K2Y2S3O in Pm by PBEsol (remark: doubtful) → electron band mass 0.58 m_e
CsRbO6Cl2 in R3m by mBJ → electron band mass 2.01 m_e
r-BN in R3m, sheet, 5 layers by PBEsol → electron band mass 0.48 m_e
Na3BSe2S in Cc by PBEsol → electron band mass 1.27 m_e
Hf2SnGeSi2N8 in Pm by GLLB-SC → electron band mass 0.38 m_e
Zn2Cd3SSe2Te2 in Cm by PBE → electron band mass 0.07 m_e
Sc4AlGaN6 (scandium aluminum gallium nitride) in Cm by PBEsol → electron band mass 0.50 m_e
Na4Li2CdCl8 (sodium lithium cadmium chloride) in I4/mmm by PBE+D3(BJ) → electron band mass 0.51 m_e
Cd4TeSSe2 in Cm by PBE+D3(BJ) → electron band mass 0.06 m_e
PAsO4 in Pnma by PBEsol+D3(BJ) → electron band mass 1.16 m_e
Si2GeO6 in C2 by mBJ → electron band mass 0.64 m_e
NaLi2Ga3S3Se3 in P31m by r2SCAN+D4 → electron band mass 0.42 m_e
Sn2AsBr in Pmn21 by r2SCAN+rVV10 → electron band mass 0.24 m_e
Ga2Al4As3Sb3 in Pm by PBEsol → electron band mass 0.06 m_e
germanium monophosphide in C2/m by PBE+D3(BJ) (remark: doubtful) → electron band mass 0.26 m_e
MoSeTe in P-3m1, sheet, 4 layers by PBE+D3(BJ) → electron band mass 0.57 m_e